Simulation summary

| compound | symmetry | theory | enthalpy of formation [eV per atom] |
|---|---|---|---|
| LiIn3AlGeSb3 | P1 | r²SCAN | -0.26 |
| orthorhombic RhMgB4 | Cmmm | LDA | -0.23 |
| Pb4La4Ti7O24 | P3 | r2SCANh | -3.08 |
| Sr4BeAl7O3(BO3)8F | R3 | r²SCAN | -3.06 |